DFT results

alpha-B₃BiO₆ (space group C2) by HSE06 with spin-orbit coupling → excess of the least direct gap over the band gap with spin-orbit coupling in HSE06 0.13 eV, valley splitting of the valence edge in HSE06 57 meV, share of Rashba's pattern in the conduction edge's spins in HSE06 5 %
CaN₂OW (space group P3₂) by HSE06 with spin-orbit coupling → excess of the least direct gap over the band gap with spin-orbit coupling in HSE06 0.13 eV